Relaxed structures from a DFT study of vanadium (V, which isn't a vacancy) on Si's site next to a vacancy of Si in SiC (P63mc); 4H polytype, on the hexagonal site of Si and the quasi-cubic site of Si

They can include metastable forms, forms that only their symmetry keeps from distorting, and reference structures, such as a clean host or a free molecule. Many lattices were held, and may come from another functional. Learned potentials proposed many of the starting structures, and made any amorphous part.

A supercell with the defect (80 C, 78 Si and 1 V atoms, charge -2, net moment 1 μB), relaxed in HSE06:
159
Lattice="-6.1558 10.6622 0 7.6948 -2.6655 -10.0772 -12.3116 -5.3311 0" pbc="T T T"
Si -4.621 -2.666 -10.075
Si -1.547 -2.641 -10.076
Si 1.534 -2.648 -10.071
Si 6.148 -0.001 -10.073
Si 4.616 2.664 -10.074
C -6.159 -5.328 -8.183
C -3.085 -5.332 -8.195
C -7.694 -2.666 -8.187
C -4.618 -2.666 -8.188
C -1.538 -2.658 -8.191
C 4.619 -2.665 -8.188
C 1.543 -2.645 -8.175
C -9.231 -0.004 -8.185
C -6.154 -0.002 -8.187
C -3.075 0.002 -8.186
C 0.001 0.003 -8.187
C 3.078 0.002 -8.188
C -10.772 2.666 -8.189
C -7.698 2.66 -8.196
C -4.609 2.664 -8.194
C -1.535 2.665 -8.188
C 1.539 2.666 -8.19
C -6.167 5.325 -8.216
C -3.058 5.325 -8.18
C 0.006 5.329 -8.187
Si -4.618 -6.217 -7.556
Si -3.075 -3.555 -7.557
Si 0.004 -3.565 -7.581
Si -1.538 -0.888 -7.553
Si 4.615 -0.887 -7.553
Si -9.232 1.775 -7.559
Si -6.154 1.78 -7.566
Si -3.077 1.778 -7.556
Si 0 1.777 -7.556
Si -7.691 4.445 -7.578
Si -1.535 4.44 -7.552
Si 1.541 4.44 -7.554
Si -4.622 4.453 -7.586
Si -3.079 7.106 -7.563
Si 0 7.107 -7.559
Si -6.158 -3.549 -7.533
Si -7.693 -0.895 -7.542
Si -4.614 -0.892 -7.549
Si 1.539 -0.883 -7.547
Si 3.078 1.777 -7.547
C -7.696 -6.218 -5.66
C -9.237 -3.554 -5.669
C -3.075 -3.556 -5.68
C -10.773 -0.89 -5.66
C -7.697 -0.895 -5.653
C -4.614 -0.89 -5.664
C -1.54 -0.888 -5.66
C 1.536 -0.886 -5.656
C -12.312 1.776 -5.662
C -9.237 1.776 -5.665
C -6.157 1.782 -5.682
C -3.079 1.776 -5.662
C -0.005 1.776 -5.661
C -10.775 4.443 -5.664
C -7.7 4.438 -5.673
C -4.617 4.442 -5.674
C -1.535 4.44 -5.656
C -6.155 7.106 -5.673
C -3.077 7.108 -5.663
C -6.16 -3.547 -5.646
Si -6.159 5.329 -5.052
Si -9.235 -5.323 -5.03
Si -6.154 -5.317 -5.031
Si -10.77 -2.67 -5.032
Si -4.619 -2.66 -4.978
Si -1.542 -2.672 -5.037
Si -12.309 -0.001 -5.035
Si -9.227 -0.002 -5.035
Si -6.153 -0.011 -5.035
Si -3.083 -0.004 -5.032
Si -0.002 -0.001 -5.034
Si -13.85 2.67 -5.038
Si -10.771 2.67 -5.039
Si -7.693 2.664 -5.043
Si -4.621 2.665 -5.043
Si -1.542 2.663 -5.035
Si -9.233 5.339 -5.039
Si -3.08 5.33 -5.045
Si -4.62 7.994 -5.043
Si -7.69 -2.662 -4.943
C -4.511 -2.698 -3.175
C -9.246 0.002 -3.153
C -6.148 0.178 -3.211
C -10.776 2.666 -3.151
C -7.702 2.664 -3.151
C -4.609 2.676 -3.15
C -12.309 5.336 -3.151
C -9.233 5.32 -3.15
C -6.156 5.324 -3.155
C -3.077 5.334 -3.151
C -4.61 7.984 -3.15
C -9.244 -5.361 -3.144
C -10.816 -2.659 -3.146
C -7.824 -2.723 -3.135
C -12.317 0.001 -3.146
C -3.067 0 -3.147
C 0.002 -0.001 -3.145
C -13.846 2.666 -3.148
C -1.553 2.665 -3.146
C -7.665 8.001 -3.148
Si -7.697 -4.414 -2.552
Si -9.231 -1.792 -2.551
Si -10.767 -4.439 -2.528
Si -12.328 -1.779 -2.52
Si -3.103 -1.796 -2.535
Si -13.851 0.893 -2.521
Si -10.773 0.889 -2.521
Si -7.697 0.864 -2.519
Si -4.609 0.875 -2.52
Si -1.541 0.884 -2.52
Si -15.391 3.546 -2.522
Si -6.158 3.546 -2.527
Si -12.308 3.569 -2.524
Si -9.235 3.558 -2.525
Si -3.083 3.557 -2.522
Si -7.698 6.224 -2.532
Si -4.62 6.214 -2.525
Si -10.781 6.28 -2.536
Si -6.146 8.881 -2.525
C -10.767 -4.44 -0.628
C -12.329 -1.777 -0.621
C -9.315 -1.708 -0.65
C -13.854 0.887 -0.624
C -10.784 0.903 -0.623
C -7.699 0.898 -0.622
C -4.612 0.892 -0.623
C -1.537 0.889 -0.621
C -15.393 3.542 -0.623
C -12.304 3.54 -0.624
C -9.232 3.554 -0.623
C -6.155 3.554 -0.625
C -3.081 3.555 -0.622
C -13.827 6.122 -0.649
C -10.76 6.212 -0.627
C -7.689 6.219 -0.627
C -4.617 6.214 -0.625
C -9.219 8.883 -0.625
C -6.147 8.885 -0.623
C -6.137 -1.766 -0.391
V -7.664 -2.644 -0.221
Si -10.784 -2.662 -0.002
Si -3.08 -0.009 -0.005
Si 0.003 0 -0.005
Si -13.849 2.663 0
Si -10.771 2.667 0.001
Si -7.696 2.668 -0.004
Si -4.619 2.662 -0.002
Si -15.388 5.322 -0.005
Si -12.287 5.317 -0.006
Si -9.231 5.331 -0.008
Si -6.157 5.329 -0.004
Si -10.756 7.983 -0.008
Si -7.692 7.997 -0.006
Si -4.616 7.99 0.001

A supercell with the defect (80 C, 78 Si and 1 V atoms, charge -2, net moment 3 μB), relaxed in HSE06:
159
Lattice="-6.1558 10.6622 0 7.6948 -2.6655 -10.0772 -12.3116 -5.3311 0" pbc="T T T"
Si 1.541 -2.664 -10.068
Si -3.072 5.327 -10.066
C -6.157 -5.331 -8.189
C -3.078 -5.333 -8.196
C -7.693 -2.664 -8.193
C -4.614 -2.665 -8.193
C -1.535 -2.661 -8.192
C 4.619 -2.666 -8.187
C 1.544 -2.641 -8.164
C -9.231 -0.002 -8.19
C -6.152 0.002 -8.193
C -3.073 0.002 -8.188
C 0.002 0.002 -8.187
C 3.079 0.003 -8.189
C -10.771 2.665 -8.191
C -7.695 2.665 -8.196
C -4.609 2.666 -8.191
C -1.534 2.666 -8.186
C 1.539 2.666 -8.191
C -3.051 5.321 -8.162
C 0.008 5.329 -8.186
C -6.148 5.334 -8.141
Si -4.611 -6.217 -7.563
Si -6.154 -3.553 -7.558
Si -3.069 -3.557 -7.566
Si 0.008 -3.567 -7.565
Si -7.69 -0.888 -7.557
Si -4.614 -0.888 -7.559
Si -1.537 -0.892 -7.557
Si 4.616 -0.89 -7.559
Si -9.228 1.78 -7.563
Si -6.152 1.785 -7.566
Si -3.079 1.779 -7.557
Si -0.001 1.775 -7.559
Si 3.079 1.777 -7.562
Si 1.543 4.442 -7.558
Si -7.675 4.453 -7.571
Si -4.622 4.454 -7.564
Si -3.082 7.105 -7.559
Si 0.001 7.107 -7.56
Si 1.54 -0.885 -7.548
Si -1.532 4.44 -7.546
C -7.695 -6.22 -5.664
C -9.237 -3.555 -5.676
C -6.156 -3.553 -5.669
C -3.073 -3.557 -5.682
C -10.77 -0.889 -5.664
C -7.693 -0.889 -5.669
C -4.616 -0.888 -5.672
C -1.54 -0.888 -5.661
C 1.537 -0.882 -5.655
C -12.31 1.776 -5.662
C -9.233 1.777 -5.669
C -6.156 1.782 -5.682
C -3.078 1.775 -5.661
C -0.003 1.776 -5.664
C -10.772 4.441 -5.669
C -7.701 4.438 -5.663
C -4.607 4.438 -5.654
C -1.53 4.438 -5.65
C -6.155 7.117 -5.655
C -3.076 7.108 -5.657
Si -6.155 5.331 -5.05
Si -9.235 -5.327 -5.039
Si -6.15 -5.326 -5.043
Si -7.685 -2.659 -5.024
Si -4.619 -2.66 -5.027
Si -1.541 -2.668 -5.036
Si -12.305 -0.001 -5.035
Si -9.225 0.002 -5.042
Si -6.151 -0.006 -5.025
Si -3.083 -0.004 -5.035
Si -0.002 0 -5.036
Si -13.85 2.667 -5.039
Si -10.768 2.668 -5.042
Si -7.689 2.665 -5.04
Si -4.62 2.664 -5.036
Si -1.54 2.662 -5.035
Si 1.54 2.663 -5.042
Si -9.231 5.335 -5.04
Si -3.076 5.328 -5.038
Si -4.619 7.998 -5.039
C -9.242 -5.35 -3.158
C -7.848 -2.755 -3.191
C -10.795 -2.667 -3.16
C -4.499 -2.731 -3.208
C -9.237 0.01 -3.164
C -6.153 0.124 -3.207
C -10.772 2.664 -3.153
C -12.303 5.322 -3.163
C -6.157 5.327 -3.152
C -12.31 0 -3.146
C -3.075 0 -3.147
C 0 -0.001 -3.147
C -13.846 2.664 -3.148
C -7.7 2.664 -3.149
C -4.61 2.667 -3.145
C -1.545 2.663 -3.147
C -9.234 5.324 -3.149
C -3.074 5.334 -3.146
C -7.684 8 -3.145
C -4.615 7.991 -3.148
Si -7.682 -4.467 -2.524
Si -10.768 -4.441 -2.524
Si -12.319 -1.78 -2.518
Si -9.249 -1.756 -2.526
Si -3.099 -1.779 -2.518
Si -13.848 0.89 -2.519
Si -10.765 0.891 -2.519
Si -7.678 0.858 -2.52
Si -4.631 0.864 -2.519
Si -1.544 0.884 -2.519
Si -15.39 3.548 -2.518
Si -6.157 3.546 -2.525
Si -12.304 3.556 -2.52
Si -9.231 3.554 -2.522
Si -3.082 3.554 -2.52
Si -10.787 6.244 -2.519
Si -7.698 6.222 -2.525
Si -4.619 6.215 -2.523
Si -6.152 8.882 -2.521
C -9.338 -1.71 -0.669
C -13.842 6.092 -0.669
C -10.769 -4.442 -0.628
C -12.334 -1.781 -0.624
C -13.851 0.888 -0.625
C -10.778 0.904 -0.624
C -7.696 0.892 -0.623
C -4.611 0.898 -0.621
C -1.539 0.886 -0.622
C -15.399 3.534 -0.624
C -12.299 3.539 -0.625
C -9.231 3.554 -0.623
C -6.157 3.553 -0.625
C -3.082 3.556 -0.623
C -10.767 6.213 -0.621
C -7.692 6.219 -0.624
C -4.62 6.212 -0.625
C -9.218 8.881 -0.62
C -6.149 8.883 -0.623
C -6.093 -1.745 -0.421
V -7.635 -2.634 -0.161
Si -10.779 -2.656 -0.008
Si -12.31 -0.001 -0.005
Si -9.238 0.006 -0.006
Si -3.085 -0.007 -0.005
Si 0.004 0 -0.006
Si -13.847 2.665 -0.005
Si -10.769 2.665 -0.001
Si -7.696 2.659 -0.006
Si -4.619 2.662 -0.005
Si -1.549 2.663 -0.002
Si -15.382 5.318 -0.008
Si -12.306 5.321 -0.005
Si -9.236 5.331 -0.005
Si -6.159 5.326 -0.006
Si -3.078 5.33 -0.004
Si -7.693 7.996 -0.004
Si -4.618 7.987 -0.003
